Simulation summary

Calculations on the intermetallic WMo(100) surface in Cmmm (film thickness 7.9 Å) with GGA-PBEsol (remark: doubtful: it includes the strain energy of another functional's geometry) yield an E_surf of 4.01 J m-2.

Calculations on the (101) surface of Bi2O2Se in I4/mmm (7.4 Å film) with DFT-LDA (remark: doubtful: it includes the strain energy of another functional's geometry) yield an E_surf of 0.60 J m-2.

Calculations on a (100) slab of niobium molybdenum silicide NbMoSi4 in Cmmm (film thickness 6.9 Å) with GGA-PBEsol (remark: doubtful: it includes the strain energy of another functional's geometry) yield an E_surf of 2.31 J m-2.

With r²SCAN, we obtain for a (11-20) slab of titanium molybdenum aluminum carbide TiMoAlC in P-3m1 (film thickness 7.6 Å) (remark: doubtful: it includes the strain energy of another functional's geometry) an E_surf of 2.67 J m-2.

Calculations on the hexagonal SnNi3(0001) surface (film thickness 10.5 Å) with RPBE (remark: doubtful: it includes the strain energy of another functional's geometry) yield an E_surf of 1.07 J m-2.

Calculations on the (110) surface of HfSiO4 in I41/amd (6.9 Å film) with DFT-LDA yield an E_surf of 1.64 J m-2.

With PET-OMat-S (machine-learned potential), we obtain for a (001) slab of nickel tin antimonide Ni3Sn2Sb2 in C2/m (film thickness 10.4 Å) an E_surf of 0.63 J m-2.

Calculations on the Ga2PAs(100) surface in C2/m (film thickness 19.7 Å) with GGA-PBE yield an E_surf of 0.92 J m-2.

With r²SCAN, we obtain for the (11-20) surface of ScInO3 in R3c (8.1 Å film) an E_surf of 1.55 J m-2.

With GGA-PBE, we obtain for the intermetallic RhPtPb4(110) surface in Cmme (film thickness 10.1 Å) an E_surf of 0.51 J m-2.

With GGA-PBE, we obtain for a (11-20) slab of sodium copper arsenide NaCuAs in P63/mmc (film thickness 4.1 Å) an E_surf of 0.64 J m-2.

With SevenNet-l3i5 (machine-learned potential), we obtain for the B3 zinc(II) oxide(110) surface (film thickness 11.3 Å) an E_surf of 0.89 J m-2.